{"formula": "a-InGaZnO4 obtained at a quenching rate of 270 K ps⁻¹", "case": "In atom (bonded to 6 O; 3.35 Å from the defect) at interstitial H (charge -1; as a hydroxyl; nearest metals Ga at 2.3 Å, Ga at 2.8 Å, In at 3.3 Å, In at 3.3 Å and In at 3.6 Å)", "xc": "DFT (r2SCAN)", "remark": "such values missed their lab check, which had only other elements; a learned potential made the glass; metals trap two of the electrons, and in HSE06 such forms are almost never as stable as charge +1", "¹¹⁵In C_Q [MHz]": -183, "EFG asymmetry parameter η": 0.75}